Simulation summary

crystal, space group, measured, functional, result
La₂ThMnO, "P4/mmm, no. 123", -, r2SCAN, volume 25.4 Å³/atom
MgHfOsSn, "F4̄3m, no. 216", -, r2SCAN, net magnetic moment 0.00 μB/atom
LiCl, "P6₃mc, no. 186", "LiCl (rock salt, Fm-3m): band gap = 9.4 eV (mostly low-temperature values), density = 2.068 g/cm³ (295 K, X-ray density)", r2SCAN0, calculated least direct gap 8.46 eV; density 1.74 g/cm³; energy above competing phases -2071 meV/atom
Sn4Ta2O9, P3m1, -, r2SCAN+rVV10, density 6.82 g/cm³; cohesive energy 5.81 eV/atom